Simulation summary

When the band of the C-C stretch of CH bonded to two C and Ru (mixed with the skeletal bend at Ru bonded to five C and three Si; the lower in wavenumber of 2 such; one mode per cell) at the reacting site after the step Si-H* + RuCp2 → Si-Ru(C5H5)* + CpH on Si(100)-(2×1), with one H on each dimer atom (1.2 nm² cell) is calculated with PBEsol (remark: the product may have lower forms), the ⟨d⟩ of the stretching bonds is 1.435 Å.

When the band of the symmetric Si-H stretch of SiH2 bonded to I and O (one mode per cell) at the reacting site after the step O-H* + SiH2I2 → O-SiH2I* + HI on α-cristobalite SiO2(101) with 4.9 single silanols per nm² (1.6 nm² cell) is calculated with r²SCAN+rVV10 (remark: the product may have lower forms), the ⟨d⟩ of the stretching bonds is 1.472 Å and the Cartesian harmonic force constant k coupling the two atoms along their bond is 17.8 eV/Å².

We ran rev-vdW-DF2 on the band of the symmetric N-H stretch of weakly hydrogen-bonded NH2 bonded to Si (2 modes per cell) at the reacting site before the step N-H* + SiH3(NiPr2) → N-SiH3* + HNiPr2 on (0001)-oriented β-Si$_3$N$_4$ with 6.0 NH$_2$ and 6.0 NH surface species per nm² (supercell cross-section 1.5 nm²) and found that its ⟨d⟩ of the stretching bonds is 1.021 Å.

When the band of the C-H stretch of CH bonded to two C and Hf (the lower in wavenumber of 2 such; one mode per cell) at the reacting site after the step O-H* + Hf(MeCp)2Me(OMe) → O-Hf(MeCp)2(OMe)* + CH4 on hydroxylated α-Al2O3(0001), with 15.3 bridging OH per nm² (1.4 nm² cell) is calculated with rev-vdW-DF2 (remark: the product may have lower forms), the ⟨d⟩ of the stretching bonds is 1.098 Å.

We ran r²SCAN+rVV10 on the band of the As-H stretch of AsH2 bonded to Ge (2 modes per cell) at the reacting site after the step AsH3(g) → AsH2* + H* (at two bonded surface atoms (bare Ge and bare Ge)) on otherwise H-covered Ge(110) (1.4 nm² cell) (remark: the product may have lower forms) and found that its ⟨d⟩ of the stretching bonds is 1.520 Å and its Cartesian harmonic force constant k coupling the two atoms along their bond is 16.8 eV/Å².

When the band of the Hf-Si stretch of Si bonded to three Ge and Hf (mixed with the motion of the slab's own bonds; Hf-Cl stretch of Cl bonded to Hf; one mode per cell) at the reacting site after the step Si-H* + HfCl4 → Si-HfCl3* + HCl on H:Si$_{0.5}$Ge$_{0.5}$(100)-2×1 with both atoms of every dimer singly H-terminated (supercell cross-section 1.2 nm²) is calculated with r²SCAN+rVV10 (remark: one random arrangement of the alloy; the product may have lower forms), the ⟨d⟩ of the stretching bonds is 2.638 Å and the Cartesian harmonic force constant k coupling the two atoms along their bond is 7.6 eV/Å².

We ran PBEsol on the band of the O-H stretch of OH bonded to Hf (3 modes per cell) on hydroxylated monoclinic HfO2(-111), with 2.3 terminal OH and 2.3 bridging OH per nm² (1.3 nm² cell) and found that its ⟨d⟩ of the stretching bonds is 0.972 Å.

We ran PBEsol on the band of the symmetric N-H stretch of NH2 bonded to N and Ru (one mode per cell) at the reacting site after the step N2H4 → NHNH2* + H* (N2H4 dissociates at a bond to H) on bare Ru(0001) (1.0 nm² cell) (remark: the product may have lower forms) and found that its ⟨d⟩ of the stretching bonds is 1.031 Å.